Computed values

Task: estimate the PET-MAD-S 1.6 (machine-learned potential) result for intermetallic BaAgGaSn2 (I-4m2).
Answer: E_f -0.5 eV per atom

Q: What does DFT (PBEsol) give for CaTeF6 (C2/m)?
A: The mean bond length between the Ca site and its 6 nearest neighbours is 2.247 angstrom.

Q: What does HSE06+BSE give for tetragonal strontium hafnium oxide (biaxial ε∥ = +1.5%, (110) plane)?
A: The binding energy Eb of the lowest-energy direct exciton is 0.544 eV and the 589 nm refractive index with excitonic contributions included is 2.137.

Task: estimate the PET-OMat-S (machine-learned potential) result for MoV2TaC4 (molybdenum vanadium tantalum carbide) (R3m).
Answer: atomic volume 10 A^3/atom

Q: What does DFT (PBEsol) give for MgBeZn2Se4 (P3m1)?
A: The lowest optical-branch frequency at the BZ center (negative for an imaginary mode) is 40.85 cm^-1, the mean high-frequency relative permittivity is 6.301, the directionally averaged long-wavelength refractive index is 2.510 and the optical anisotropy Δn (ne − no) is 0.012.

Task: estimate the DFT (PBEsol) result for Cd2HfSnO6 (R3) (+1.5% biaxial strain in the (0001) plane).
Answer: calculated band gap 1.8 eV

Q: What does HSE06 hybrid DFT give for Hf2SiO (P63/mmc) (biaxial ε∥ = +1.5%, (0001) plane)?
A: The calculated band gap is 0.0 eV.

Q: What does DD-PBE0 give for RbGeSbBr6 (P312) (+1% uniaxial strain along [0001])?
A: The calculated Eg^dir is 4.263 eV.